Simulation summary

α-cristobalite SiO2(101) with 4.9 single silanols per nm², band of the Si-O stretch of OH bonded to Si (mixed with the bend of OH bonded to Si; motion of the slab's own bonds; 4 modes per cell) at the reacting site before the step O-H* + InMe3 → O-InMe2* + CH4, 1.6 nm² cell | GGA-PBEsol | mean length of the stretching bonds 1.641 Å